Calculated properties

MnI2 (Pnnm); r²SCAN+U+rVV10; theoretical density: 5.10 g/cc; decomposition energy ΔEd (compound minus competing phases): 57 meV atom⁻¹ [lab value: MnI2 (CdI2 type, P-3m1): density = 5.01 g/cm³ (from X-ray lattice parameters, X-ray diffraction)]
Y13Ni6 (Im-3, no. 204); DFT-r2SCAN; net magnetization: 0.10 μ_B/atom
Cs2Cu3HfF12 (R-3m, no. 166); DFT-r2SCAN (remark: the magnetic order is undecided); largest site-resolved magnetic moment: 0.76 μB; μ_0M_s: 0.04 T; E(lowest non-FM order) − E(FM): -34 meV per magnetic atom
Mn4Al (P213, no. 198); DFT-r2SCAN; largest site-resolved magnetic moment: 3.62 μB; μ_0M_s: 0.00 T; absolute spin polarisation at the Fermi level: 0.0 %; E(lowest non-FM order) − E(FM): -162 meV per magnetic atom
Mg2Ir5ZnB2 (P4/mbm); DFT-PBE; average volume per atom: 13.2 A^3/atom
WBrCl2 (Cmcm, no. 63); r²SCAN+U+rVV10; calculated lowest direct bandgap: 3.70 eV
Rb2VOCl4 (P4mm, no. 99); r²SCAN+U; average volume per atom: 28.4 A^3/atom
Li2PtIrTe4 (P-3m1, no. 164); DFT-r2SCAN; shear modulus G: 17 GPa; modulus of elasticity: 45 GPa
LiEuF3 (P63/m, no. 176); DFT-HSE06; calculated lowest direct bandgap: 4.14 eV; theoretical density: 6.11 g/cc
ScTi4C5 (I4/m, no. 87); DFT-PBE; net magnetization: 0.00 μ_B/atom
MoIrSi (Pnma); DFT-PBE; average volume per atom: 14.3 A^3/atom
Li4NpO5 (I4/m, no. 87); DFT-r2SCAN; net magnetization: 0.00 μ_B/atom
Rb3Cr4O12 (R3); the learned potential PET-OMATPES, at its own relaxed structure and not DFT's; MLIP-relaxed volume: 16.25 A^3/atom; ML-potential energy of formation for structures optimised with the same potential: -2.052 eV atom⁻¹; MLIP energy above competing phases (MLIP-relaxed structures): 64 meV atom⁻¹
Cr3MoO8 (P2, no. 3); r²SCAN+U; theoretical density: 5.26 g/cc; decomposition energy ΔEd (compound minus competing phases): 20 meV atom⁻¹
Cs5GdS4 (I222); DFT-PBE; calculated energy gap: 1.94 eV
ordered Cs3LaI3.5Br2.5 (P1, no. 1); DFT-HSE06; calculated lowest direct bandgap: 4.51 eV